DFT results

## O incorporated interstitially just under the mixed Co–Si termination of CoSi(100), O adlayer at 5.1 at./nm² (4 at./cell), most weakly held atom buried at its energetically preferred site 2.15–4.3 Å down, rest of the layer still on the surface
RPBE on rescaled rev-vdW-DF2 geometries results
remark: the same calculation in rev-vdW-DF2 missed its lab check on pure metals
ΔE vs. O(ads): 3.02 eV

## subsurface interstitial O under the Si-terminated IrSi(011) surface, axes b < a < c, the most weakly bound atom of an adsorbed layer of 10.2 O atoms/nm² (8 per cell), with the others left on the surface, most stable site 2.15 to 4.3 Å deep
r2SCAN+rVV10 on rescaled rev-vdW-DF2 geometries results
remark: the same calculation in rev-vdW-DF2 missed its lab check on pure metals; the layer reconstructs the surface, and other reconstructions may be lower
ΔE vs. O(ads): 3.27 eV